PBEsol predicts that Zr2CN (P4/nmm) has a formation energy of -1.49 eV/atom. r2SCAN+rVV10 gives TaNbW2Mo2 intermetallic (Aem2) (2 + 2 superlattice) a density of states within about 0.4 eV of the Fermi level of 0.477 states/eV per atom. PBEsol gives Zr2CS MAX phase (P63/mmc) a formation energy of -1.52 eV/atom. PBEsol gives lead zirconium ruthenium oxide (Pb2ZrRuO6) (R3m) a calculated band gap of 0.00 eV.